Simulation summary

GGA-PBEsol run on h-BN-like GaN with 8.33% B substitution on the cation sublattice, layers constrained to be planar, clamped to the wurtzite phase's (0001) plane at +1% biaxial strain, one quasi-random Ga44B4N48 cell (remark: not checked against measurements) finished: energy relative to the wurtzite film = 434.8 meV per formula unit
PBE0-D3(BJ)/SMD//B3LYP-D4 run on H3PO4-induced splitting of SiH2(GeH3)-GeH3 (SiGe model cluster) at its Si–Ge bond under aqueous conditions, 3 further explicit waters, etchant at 1 mol/L, direct path with no adduct (remark: this method missed its lab check; the change with temperature is unreliable; ωB97M-V's barriers for Ge and SiGe are far above those from measured etch rates) finished: log10 of the Eyring rate per bond in s⁻¹ (80 °C, 1 mol/L of etchant) = -6.2, log10 of the Eyring rate per bond in s⁻¹ (160 °C, 1 mol/L of etchant) = -4.5
DD-PBE0 on r²SCAN geometries run on single interstitial Al atom in a-HfO2, charge +3, mean over cells (remark: not checked against measurements; a learned potential made the glass; may be too low, as a lower state was found; a lower path may be missing) finished: barrier to migrate 10 Å from its lowest site = 3.80 eV
LAK on r²SCAN geometries run on amorphous InZnO_x (In/Zn = 1/5), Zn atom (bonded to 4 O at 1.95 to 2.01 Å), defect-free, quenched sample 2 (remark: such values missed their lab check; a learned potential made the glass; the sign means little, as η is near 1) finished: quadrupole coupling C_Q of ⁶⁷Zn = -17.8 MHz
r²SCAN-D4//PBE0-D3(BJ) run on gas-phase reaction SnMe3(NEt2) → SnMe3(NHEt) + C2H4 (remark: not checked against measurements) finished: activation enthalpy at 298 K (one step) = 238.6 kJ/mol
transition-state theory on r²SCAN+rVV10 run on clean Ru(0001) surface, (1,3-cyclohexadiene)(p-cymene)ruthenium adsorbed on a full inhibitor layer of bis(dimethylamino)dimethylsilane (bound by SiMe2(NMe2)2 → SiC6H17N2* + ½ H2; 1.9 per nm²), less one molecule per cell,, 1.57 nm² cell (remark: not checked against measurements; it binds more strongly between the inhibitors; rates may be too high at low temperature; with estimated vibrations) finished: Arrhenius activation energy of molecular desorption (250 °C) = 1.32 eV, log10 of the prefactor of molecular desorption in s⁻¹ (250 °C) = 18.9, log10 of the rate constant of molecular desorption in s⁻¹ (150 °C) = 3.1, log10 of the rate constant of molecular desorption in s⁻¹ (250 °C) = 6.2, log10 of the rate constant of molecular desorption in s⁻¹ (350 °C) = 8.2
ωB97M-V/SMD//B3LYP-D4 run on cleavage of the Si–Si bond in the Si cluster model Si(OH)3-SiH3 by HCl in water, 3 further explicit waters, etchant at 1 mol/L, its parts already together, direct path with no adduct (remark: this method missed its lab check) finished: Gibbs energy barrier at 25 °C (largest rise from the reactants or any minimum reached first) = 120.7 kJ/mol, log10 of the Eyring rate per bond in s⁻¹ (25 °C, 1 mol/L of preassociated etchant) = -8.3
ωB97M-V//ωB97X-D3(BJ) run on gaseous RhOF, name: fluorooxorhodium finished: Rh 4d share of the orbital emptied by vertical ionization = 57 %, O 2p share of the orbital emptied by vertical ionization = 22 %, F 2p share of the orbital emptied by vertical ionization = 20 %, root-mean-square radius of the orbital emptied by vertical ionization = 1.4 Å
ωB97M-V//ωB97X-D3(BJ) run on gas-phase dissociative electron attachment e⁻ + HfBr(NMe2)3 → Hf(NMe2)3 + Br⁻ (remark: not checked against measurements) finished: thermochemical threshold energy at 0 K = 1.78 eV
CCSD(T)//ωB97X-D3(BJ) run on gas-phase DEA reaction ZrS2 + e⁻ → ZrS⁻ + S (remark: not checked against measurements) finished: thermochemical threshold energy at 0 K = 3.56 eV
scalar-relativistic LDA run on isolated system of one neutral cobalt atom and one neutral selenium atom, lowest electronic state found, relative to the separate atoms (remark: not checked against measurements) finished: interaction energy (2 Å apart) = -4.824 eV
transition-state theory with Eckart tunneling on PBE0-D3(BJ)//ωB97X-D3(BJ) run on oxidative addition CuCl(g) + CH4(g) → CuH(CH3)Cl(g) (remark: the same calculation in ωB97M-V missed its lab check on rates; needs a change of spin, so may be far slower; may be far slower at low pressure; a path in another spin may be far faster) finished: log10 of the rate constant in cm³ molecule⁻¹ s⁻¹ (100 °C, triplet path, high-pressure limit) = -54.9, log10 of the rate constant in cm³ molecule⁻¹ s⁻¹ (200 °C, triplet path, high-pressure limit) = -45.5, log10 of the rate constant in cm³ molecule⁻¹ s⁻¹ (300 °C, triplet path, high-pressure limit) = -39.3, log10 of the rate constant in cm³ molecule⁻¹ s⁻¹ (400 °C, triplet path, high-pressure limit) = -34.9
ωB97M-V//r²SCAN+rVV10 run on GaMe3 adsorbed on fluorinated monoclinic HfO2(-111), with 18.3 F per nm², coverage 0.76 per nm², intact (remark: not checked against measurements; the surface is metastable, as it has a lower form) finished: adsorption energy (negative if bound) = -0.63 eV
ωB97X-D3(BJ) run on gas-phase conversion of MoBr4 to Mo(SiH3)Br3 via silylation by SiH4 with release of HBr finished: Mo-Si distance (new bond in the first product) = 2.46 Å, Mo-Si Mayer bond order (new bond in the first product) = 1.04, Hirshfeld charge on the Mo in the first product = 0.41 e, H-Br distance (new bond in the second product) = 1.42 Å, H-Br Mayer bond order (new bond in the second product) = 0.99
r²SCAN run on C54 titanium disilicide in Fddd, diffusion of titanium-site nickel via titanium vacancies, path: the lowest for long-range travel along one line (remark: not checked against measurements) finished: migration barrier = 3.85 eV, migration volume (positive if pressure raises the barrier) = 11.0 Å³, slope of the migration barrier with tensile biaxial strain in the (001) plane = -183 meV/%, slope of the migration barrier with tensile strain under uniaxial stress along [100] = -42 meV/%
binary-encounter-Bethe (BEB) theory on Hartree-Fock orbitals with an ωB97M-V threshold run on gaseous MoH5, name: molybdenum pentahydride (remark: not checked against measurements; Hartree-Fock's electronic state may differ from DFT's) finished: peak total electron-impact ionization cross section = 7.55 Å², electron energy at the peak of the ionization cross section = 66 eV